With r2SCAN, we obtain for V6ReGe (Pm-3) an atomic volume of 13 Å^3/atom.
Calculations on K2HfO3 (C2/m) with DD-r²SCANH with spin-orbit coupling yield a calculated E_gap of 7.2 eV.
Calculations on Ra11VO13 (Pm, no. 6) with r²SCAN+U yield a calculated density of 8.27 g/cc and a decomposition energy (negative if stable) of 38 meV per atom.
Calculations on AuCN (P6mm, no. 183) with HSE06 yield a calculated E_gap of 1.5 eV.
Calculations on Eu2H3S3Cl (Pm, no. 6) with r2SCAN yield a max. atomic moment of 6.85 μ_B, a μ_0M_s of 0.86 T and a FM stabilisation energy against the most favourable competing order of 1 meV per magnetic atom.
With r2SCAN, we obtain for ThNi4Hg (F-43m) an atomic volume of 15 Å^3/atom.
With r2SCAN, we obtain for U2In3Sn3 (Pmmm, no. 47) a calculated density of 9.67 g/cc, a decomposition energy (negative if stable) of -9 meV per atom, a cohesive energy (E_coh) of 3.79 eV atom⁻¹ and a density of states at the Fermi level of 0.57 per eV per atom.
Calculations on Mn4FeIr (P4/nmm, no. 129) with r2SCAN yield a magnetic moment of 1.0 μB per atom.